Computed values

formula; space group; method; real relative permittivity (n² − k²) at 633 nm; dielectric loss factor ε″ at 633 nm wavelength
Ba3Ge4Si2; C2/m, No. 12; DFT (r2SCAN); 13; 10
TiV2; P63/mmc; DFT (r2SCAN); -3.7; 33